Mn2Si (#194) / DFT (r2SCAN) / V/N 12.6 Å³/atom
Ti3CTe3 (#11) / DFT (r2SCAN) / V/N 21.2 Å³/atom
Ba2HfZrS6 (#225) / r²SCAN+rVV10 / bandgap pressure coefficient αP -19.5 meV/GPa / theoretical dE_g/d ln V 1.60 eV / theoretical derivative of the smallest direct gap with respect to ln V 1.60 eV / bulk modulus under hydrostatic loading 81.9 GPa
BiScS3 (#161) / DFT (r2SCAN) / basal-plane hole effective mass 1.1 m0 / c-axis hole effective mass 0.98 m0
Ba3Hf2O7 (#139) / GW (G₀W₀@r²SCAN) / theoretical min. direct gap 5.80 eV / quasiparticle residue at the top of the valence band 0.76 / Z_CBM 0.85 / theoretical band gap with SOC 5.67 eV / theoretical lowest direct bandgap including spin-orbit interaction 5.72 eV
Zr2Ti3Bi2 (C2/m) / DFT (r2SCAN) / ΔEf -0.26 eV per atom
YIrSn (#189) / DFT (r2SCAN) / absorptive part of the interband relative permittivity at 0.5 eV 60 / absorptive part of the interband relative permittivity at 0.75 eV 22 / absorptive part of the interband relative permittivity at 1 eV 16 / absorptive part of the interband relative permittivity at 1.25 eV 16 / absorptive part of the interband relative permittivity at 1.5 eV 16 / absorptive part of the interband relative permittivity at 2 eV 13
CuAlOTe (#129) / DFT (r2SCAN) (remark: elastically unstable) / single-crystal elastic constant C11 134 GPa / single-crystal elastic constant C12 88.9 GPa / single-crystal elastic constant C13 25.9 GPa / single-crystal elastic constant C33 108 GPa / single-crystal elastic constant C44 -34.8 GPa / single-crystal elastic constant C66 73.4 GPa
Cs3Ce2ThTe6 (#12) / r²SCAN+rVV10 / ΔEf -1.59 eV per atom
YPt2Zn3 (#191) / DFT (r2SCAN) / average Bader volume of Y 16.1 Å^3 / average Bader volume of Pt 21.6 Å^3 / average Bader volume of Zn 14.2 Å^3
Bi4Te3Se3 (#8) / r²SCAN+rVV10 / Bi 6s electron count per atom (filled states) 2.0 / DOS-weighted average of E − E_VBM over occupied Bi 6s states -10.69 eV / Bi 6p electron count per atom (filled states) 2.5 / Te 5s electron count per atom (filled states) 1.9 / DOS-weighted average of E − E_VBM over occupied Te 5s states -10.73 eV / Te 5p electron count per atom (filled states) 4.3
VMnGa2 (#123) / DFT (r2SCAN) / reflectivity for light of wavelength 450 nm 42 % / reflectivity for light of wavelength 550 nm 46 % / reflectivity for light of wavelength 633 nm 47 % / reflectivity for light of wavelength 650 nm 47 %
TiNb2Bi (#63) / DFT (r2SCAN) / Vzz(Ti) 1.12 ×10²¹ V/m² / EFG asymmetry parameter η at the Ti site 0.54 / Ti quadrupolar coupling constant CQ (absolute value) 6.69 MHz / Ti NQR frequency ν_NQR (highest line) 1.39 MHz / Vzz(Bi) 7.78 ×10²¹ V/m² / EFG asymmetry parameter η at the Bi site 0.82
MgCu2In2 (#59) / DFT (r2SCAN) / width of the photon-energy range with hyperbolic dispersion 0.00 eV / mean ε2 over 800–2500 nm (interband only, no Drude term) 22
Ba3Rh4Si16 (#139) / DFT (r2SCAN) / wavelength of the dip in R(λ) 410 nm / R at the reflectance dip 46 %
Pt5CdAs (P4/mmm) / DFT (r2SCAN) / As 4p electron count per atom (filled states) 3.4 / centroid of the occupied As 4p PDOS (EF = 0) -5.54 eV
Ba2MgAu7 (#115) / DFT (r2SCAN) / Ba 5p electron count per atom (filled states) 6.0 / centroid of the occupied Ba 5p PDOS (EF = 0) -13.77 eV / Au 5d electron count per atom (filled states) 9.8 / centroid of the occupied Au 5d PDOS (EF = 0) -4.38 eV
Bi2InSe4 (#166) / r²SCAN+rVV10 / volume-normalised absorption cross-section of a small spherical particle in water over 400–700 nm 8.7 μm²/μm³ / volume-normalised absorption cross-section of a small spherical particle in water over 700–1350 nm 3.6 μm²/μm³
Cu3TiO4 (#10) / hybrid DFT (HSE06) / theoretical band gap Eg 2.11 eV; vs measured: Cu3TiO4 (phase not stated): optical gap = 2.15 eV ((Ahν)^1/2 plot, UV-Vis DRS Tauc plot)
Au2AlSn2 (#36) / DFT (r2SCAN) / V/N 23.9 Å³/atom
Rb2SmPuTe4 (#10) / r²SCAN+rVV10 / effective mass of holes at 3° to the a-axis 0.44 m0 / b-axis hole effective mass 1.4 m0 / hole effective mass at 3° from the c* axis 6.5 m0
Mo3SeCl7 (#156) / r²SCAN+U+rVV10 / electron effective mass in the ab plane 1.4 m0 / me* along c 24 m0
MoCr2Ge (#40) / DFT (r2SCAN) / bulk modulus B 141 GPa
RbAg2PSe2S2 (#5) / r²SCAN+rVV10 / nearest-neighbour P–S distance 2.06 Å / nearest-neighbour P–Se distance 2.22 Å / nearest-neighbour Ag–S distance 2.49 Å / nearest-neighbour Rb–S distance 3.31 Å